{"formula": "monoclinic Al₇InN₈", "sg": "No. 8", "case": "cadmium-on-indium substitution (CdIn), alloy with ordered site occupancies", "xc": "HSE", "d_min(Cd–N), q = +1 [angstrom]": 2.07, "displacement of Cd from the lattice site in charge state +1 [angstrom]": 0.08, "d_min(Cd–N), q = 0 [angstrom]": 2.11, "displacement of Cd from the lattice site in charge state 0 [angstrom]": 0.05, "d_min(Cd–N), q = -1 [angstrom]": 2.14, "displacement of Cd from the lattice site in charge state -1 [angstrom]": 0.03}
{"formula": "h-boron nitride", "case": "cadmium-on-boron substitution (CdB)", "xc": "DD-RSH-CAM", "remark": "this charge state isn't settled", "d_min(Cd–N), q = -2 [angstrom]": 2.11, "displacement of Cd from the lattice site in charge state -2 [angstrom]": 1.06, "d_min(Cd–N), q = -3 [angstrom]": 2.16, "displacement of Cd from the lattice site in charge state -3 [angstrom]": 1.07}
{"formula": "alpha-silicon nitride", "sg": "No. 159", "case": "cadmium-on-silicon substitution (CdSi), 6c site, 4-fold coordinated by nitrogen, average site–N distance 1.73 Å", "xc": "r²SCAN", "d_min(Cd–N), q = 0 [angstrom]": 2.04, "displacement of Cd from the lattice site in charge state 0 [angstrom]": 0.06, "d_min(Cd–N), q = -1 [angstrom]": 2.06, "displacement of Cd from the lattice site in charge state -1 [angstrom]": 0.05, "d_min(Cd–N), q = -2 [angstrom]": 2.08, "displacement of Cd from the lattice site in charge state -2 [angstrom]": 0.07}